Within Meep, on r2SCAN+rVV10, BiInS$_{2}$ [P6$_{3}$/mcm, no. 193] (gap: HSE06, wavelength: 200, period: 104, width: 31, height: 155) is found to have an extinction ratio of the wire grid at 200 nm of 26.1 dB and a wire-grid transmission for the passed polarisation at 200 nm of 28 %.